Calculated properties

trigonal CdZnCo2La2 in P-3m1, lattice fixed to that of La2Pd2ZnCd; r2SCAN meta-GGA; magnetic moment: 0.33 μB per atom